First-principles data

DFT-r2SCAN gives Lu2Pd2Pb [P4/mbm] a magnetic moment per atom of 0.00 Bohr magnetons per atom. r2SCAN+D4 predicts that HfTi2Se6 [R-3] has a calculated energy band gap of 0.00 eV. DFT-r2SCAN predicts that Zn2GaSbN4 [I-4] has an E_f of -0.16 eV atom⁻¹. r2SCAN+rVV10 gives beta-indium monoselenide [P63/mmc] a conduction-band density of states effective mass of 0.12 m_0, a lightest principal electron mass of 0.10 m_0, a largest principal value of the conduction-band effective mass tensor of 0.15 m_0, a CB to CB+1 separation ΔE at the CBM k-point of 1.17 eV, a hole DOS mass of 0.71 m_0 and a minimum eigenvalue of the hole effective-mass tensor of 0.12 m_0. Measurements on InSe (hexagonal) find a hole mass of 0.5 m_e (in the basal plane). Measurements on InSe (phase not stated) find an electron mass of 0.143 m_e. DFT-PBEsol predicts that Hf2CN [R-3m] has a ρ_ph(300 K) along the most conductive axis of 10.00 micro-ohm cm, a ratio of the resistivity along the least conductive direction to that along the most conductive of 1.04, a Ziman resistivity ρ_e-ph at T = 77 K of 0.97 micro-ohm cm, a phonon-limited (1/ρ)(dρ/dT) at T = 300 K of 0.46 % per K, a Drude relaxation time at 300 K of 10.2 fs and an unscreened plasma energy ħω_p calculated with the PBEsol functional of 6.87 eV. DFT-r2SCAN gives CaIrB [Cmce] a spectral bandwidth of optical hyperbolicity of 0.00 eV, a C* (CIE L*C*h) of 1, a CIE L* of 74, a redness (a*) of -1, a colour coordinate b* of -1 and a minimum principal-axis plasma energy ħω_p,min of 1.42 eV. GW (G₀W₀@r2SCAN) predicts that HgGaBSe4 [I-4] has a calculated energy band gap of 2.18 eV. r2SCAN+rVV10 gives CsBr4Cl [Pnma] an E_f of -0.80 eV atom⁻¹. r2SCAN+D4 predicts that PtTeSe [P-3m1] has a magnetic moment per atom of 0.00 Bohr magnetons per atom. G0W0 with spin-orbit coupling predicts that GaSi3P [Pmn21] has a calculated energy band gap of 1.56 eV. DFT-r2SCAN predicts that SmLuO3 [P63cm] has an E_f of -3.76 eV atom⁻¹. r2SCAN+rVV10 gives YGa2 [P6/mmm] a crystallographic density D_x of 6.14 g/cm³, an energy relative to the most stable decomposition products of -63 meV per atom, a cohesive energy of 4.26 eV atom⁻¹ and an electronic density of states at the Fermi level N(E_F) of 0.36 per eV per atom. DFT-r2SCAN gives K2Mn2SbP [P4mm] an E_f of -0.60 eV atom⁻¹. DFT-r2SCAN predicts that Hf3Pd4Bi4 [Amm2] has an E_f of -0.51 eV atom⁻¹. DFT-r2SCAN gives rock-salt zirconium monoxide a crystallographic density D_x of 7.44 g/cm³, a cohesive energy of 6.71 eV atom⁻¹ and an electronic density of states at the Fermi level N(E_F) of 0.447 per eV per atom. rev-vdW-DF2 gives tetragonal mercuric oxide a magnetic moment per atom of 0.00 Bohr magnetons per atom.